Relaxed structures from a DFT study of Au on Zn's site in ZnS (F-43m)

They can include metastable forms, forms that only their symmetry keeps from distorting, and reference structures, such as a clean host or a free molecule. Many lattices were held, and may come from another functional. Learned potentials proposed many of the starting structures, and made any amorphous part.

A supercell with the defect (1 Au, 108 S and 107 Zn atoms, charge -1), relaxed in r2SCAN:
216
Lattice="0 16.1704 0 -16.1704 0 0 0 0 16.1704" pbc="T T T"
Zn -10.78 0.003 0
Zn -13.491 2.695 0
Zn -8.07 2.695 0
Au -2.704 2.686 0.013
Zn -16.168 5.393 0.018
Zn -10.78 5.387 0
Zn -13.466 8.095 -0.001
Zn -8.095 8.095 0.001
Zn -2.695 8.07 0
Zn -10.781 10.78 0
Zn -5.388 10.781 0
Zn -0.003 10.78 0
Zn -13.466 13.466 0.001
Zn -8.096 13.465 -0.001
Zn -2.695 13.491 0
Zn -5.394 16.166 0.017
S -9.43 1.348 1.347
S -12.129 4.042 1.347
S -6.735 4.046 1.35
S -9.435 6.739 1.349
S -14.799 6.761 1.35
S -6.739 9.435 1.349
S -1.348 9.431 1.347
S -14.821 12.125 1.349
S -4.042 12.13 1.347
S -12.125 14.821 1.35
S -6.762 14.799 1.35
S -14.825 1.345 1.35
S -4.127 1.263 1.432
S -1.268 4.122 1.425
S -4.045 6.736 1.35
S -12.121 9.439 1.351
S -9.439 12.121 1.351
S -1.344 14.825 1.35
Zn -13.481 0.005 2.69
Zn -8.081 -0.002 2.697
Zn -16.168 2.714 2.697
Zn -10.78 2.695 2.692
Zn -5.394 2.677 2.699
Zn -13.48 5.391 2.696
Zn -8.08 5.385 2.69
Zn -2.676 5.392 2.696
Zn -10.78 8.084 2.696
Zn -5.385 8.08 2.69
Zn 0.001 8.081 2.696
Zn -13.476 10.78 2.696
Zn -8.084 10.78 2.696
Zn -2.695 10.78 2.692
Zn -10.781 13.476 2.696
Zn -5.392 13.48 2.696
Zn -0.005 13.48 2.69
Zn -2.713 16.166 2.699
S -12.125 1.346 4.044
S -1.344 1.345 4.041
S -9.435 4.045 4.044
S -4.045 4.046 4.041
S -12.125 6.741 4.046
S -6.738 6.739 4.043
S -14.82 9.435 4.046
S -9.433 9.433 4.045
S -4.045 9.436 4.044
S -12.128 12.128 4.045
S -6.741 12.125 4.045
S -1.345 12.125 4.044
S -14.822 14.822 4.043
S -9.435 14.82 4.046
S -6.762 1.345 4.067
S -14.799 4.045 4.066
S -1.345 6.761 4.066
S -4.045 14.799 4.067
Zn -10.781 -0.002 5.389
Zn -5.391 -0.001 5.386
Zn -0.005 0.005 5.385
Zn -13.466 2.694 5.4
Zn -8.096 2.696 5.401
Zn -2.695 2.695 5.374
Zn -10.78 5.391 5.389
Zn -5.385 5.385 5.385
Zn 0.001 5.391 5.385
Zn -13.476 8.085 5.39
Zn -8.084 8.083 5.389
Zn -2.696 8.095 5.4
Zn -10.78 10.78 5.39
Zn -5.392 10.78 5.389
Zn 0.001 10.78 5.389
Zn -13.477 13.477 5.389
Zn -8.085 13.475 5.39
Zn -2.694 13.465 5.401
S -14.821 1.346 6.74
S -9.439 1.344 6.744
S -4.042 1.348 6.736
S -12.121 4.046 6.744
S -6.739 4.045 6.74
S -1.348 4.042 6.736
S -14.82 6.741 6.74
S -9.433 6.74 6.738
S -4.045 6.74 6.74
S -12.127 9.434 6.738
S -6.74 9.433 6.738
S -1.344 9.439 6.744
S -14.821 12.128 6.738
S -9.433 12.127 6.738
S -4.046 12.121 6.744
S -12.128 14.821 6.738
S -6.741 14.82 6.74
S -1.345 14.821 6.74
Zn -13.476 -0.001 8.085
Zn -8.084 -0.002 8.085
Zn -2.695 0.003 8.085
Zn -10.781 2.695 8.085
Zn -5.388 2.695 8.085
Zn -0.003 2.695 8.085
Zn -13.476 5.392 8.085
Zn -8.084 5.392 8.085
Zn -2.695 5.387 8.085
Zn -10.78 8.085 8.085
Zn -5.392 8.084 8.085
Zn 0.001 8.084 8.085
Zn -13.475 10.78 8.085
Zn -8.085 10.78 8.085
Zn -2.695 10.78 8.085
Zn -10.78 13.475 8.085
Zn -5.392 13.476 8.085
Zn 0.001 13.476 8.085
S -12.122 1.344 9.427
S -6.739 1.346 9.43
S -1.348 1.348 9.435
S -14.821 4.045 9.43
S -9.439 4.046 9.426
S -4.042 4.043 9.434
S -12.128 6.74 9.432
S -6.74 6.741 9.43
S -1.345 6.74 9.43
S -14.821 9.433 9.432
S -9.433 9.434 9.432
S -4.046 9.439 9.427
S -12.127 12.127 9.432
S -6.74 12.128 9.432
S -1.344 12.122 9.427
S -14.82 14.82 9.43
S -9.433 14.821 9.432
S -4.045 14.821 9.43
Zn -10.78 -0.001 10.781
Zn -5.385 0.005 10.785
Zn 0.001 -0.001 10.785
Zn -13.466 2.696 10.771
Zn -8.095 2.694 10.771
Zn -2.695 2.695 10.796
Zn -10.78 5.392 10.781
Zn -5.391 5.391 10.785
Zn -0.005 5.385 10.785
Zn -13.477 8.084 10.782
Zn -8.085 8.085 10.781
Zn -2.694 8.095 10.771
Zn -10.78 10.78 10.78
Zn -5.392 10.78 10.781
Zn 0.002 10.78 10.781
Zn -13.475 13.476 10.781
Zn -8.084 13.477 10.782
Zn -2.696 13.466 10.771
S -14.8 1.345 12.105
S -9.435 1.346 12.126
S -4.045 1.345 12.129
S -12.125 4.045 12.126
S -6.761 4.045 12.105
S -1.345 4.046 12.129
S -14.822 6.739 12.127
S -9.435 6.741 12.125
S -4.045 6.761 12.105
S -12.128 9.433 12.126
S -6.74 9.435 12.125
S -1.345 9.436 12.126
S -14.82 12.126 12.125
S -9.433 12.128 12.126
S -4.045 12.125 12.126
S -12.125 14.82 12.125
S -6.739 14.822 12.127
S -1.345 14.8 12.105
Zn -13.48 -0.001 13.474
Zn -8.08 0.005 13.48
Zn -2.676 -0.001 13.474
Zn -16.168 2.676 13.473
Zn -10.78 2.695 13.478
Zn -5.391 2.715 13.474
Zn -13.48 5.385 13.48
Zn -8.08 5.391 13.474
Zn -2.714 5.392 13.473
Zn -10.78 8.084 13.474
Zn -5.391 8.08 13.474
Zn -0.005 8.08 13.48
Zn -13.476 10.781 13.474
Zn -8.084 10.78 13.474
Zn -2.695 10.78 13.478
Zn -10.78 13.476 13.474
Zn -5.385 13.481 13.48
Zn 0.001 13.48 13.474
S -1.27 1.271 14.745
S -4.119 4.12 14.745
S -12.13 1.348 14.823
S -6.736 1.345 14.82
S -14.824 4.046 14.82
S -9.431 4.042 14.823
S -12.125 6.74 14.821
S -1.344 6.736 14.82
S -6.761 6.761 14.821
S -14.821 9.436 14.82
S -9.439 9.439 14.819
S -4.042 9.431 14.823
S -12.122 12.122 14.819
S -6.739 12.125 14.82
S -1.348 12.13 14.823
S -14.8 14.8 14.821
S -9.435 14.821 14.82
S -4.045 14.825 14.819
Zn 0.001 -0.001 16.151
Zn -5.391 5.392 16.15
